{"compound": "RuCuAl4 intermetallic", "space_group": "P4/mmm", "system": "at 2.5 GPa", "method": "WC", "electronic density of states near the Fermi level (within about 0.2 eV) [states/eV per atom]": 0.339}
{"compound": "cobalt nickel silicide Co3NiSi2", "space_group": "Amm2", "system": "on the lattice of Co3NiAl2", "method": "DFT (PBEsol)", "electronic density of states near the Fermi level (within about 0.2 eV) [states/eV per atom]": 1.039, "degree of spin polarisation around E_F [%]": -54.41, "largest on-site spin moment [μ_B]": 1.175}
{"compound": "Ni3In5Al intermetallic", "space_group": "P3m1", "method": "DFT (PBEsol)", "electronic density of states near the Fermi level (within about 0.2 eV) [states/eV per atom]": 0.430}
{"compound": "TaSiC2", "space_group": "P3m1", "system": "+3% biaxial strain in the (0001) plane", "method": "DFT (PBE)", "electronic density of states near the Fermi level (within about 0.2 eV) [states/eV per atom]": 0.485, "mean carrier speed at the Fermi energy [10⁵ m/s]": 3.399, "strain energy E_s [meV/atom]": 25.42, "mean biaxial stress (tension positive) [GPa]": 10.83}